First-principles data

| compound | symmetry | case | theory | minimum B-Si distance [Å] | minimum B-Mo distance [Å] | distance between the B atom and the closest Si site of the perfect lattice [Å] |
|---|---|---|---|---|---|---|
| MoSi2 | I4/mmm | interstitial B, most stable site, B next to 4 Si and 4 Mo | r2SCAN | 1.99 | 2.48 | 1.73 |